Simulation summary

r2SCAN+rVV10 run on pristine Co(0001), reaction HfCp(NMe2)3 → C11H22HfN3* + H* (by C-H scission; HfCp(NMe2)3 = (cyclopentadienyl)tris(dimethylamido)hafnium), 0.84 nm² cell (remark: crowded by its periodic images) finished: Bader charge of the reacting Co atom at the transition state = 0.02 e, Bader charge of the reacting C atom at the transition state = -0.40 e, Bader charge of the reacting H atom at the transition state = -0.05 e
r2SCAN+rVV10 run on OH-covered wurtzite CoO(0001) (5.7 bridging OH/nm²) as a model for the native oxide on Co, reaction MoCl5 → MoCl4* + Cl* at a full inhibitor layer of aniline (bound by aniline + OH* → C6H6N* + H2O; 3.6 per nm²), 1.40 nm² cell (remark: its electronic state is in doubt) finished: Bader charge of the reacting Co atom at the transition state = 1.22 e, Bader charge of the reacting O atom at the transition state = -1.20 e, Bader charge of the reacting Mo atom at the transition state = 1.98 e, Bader charge of the reacting Cl atom at the transition state = -0.63 e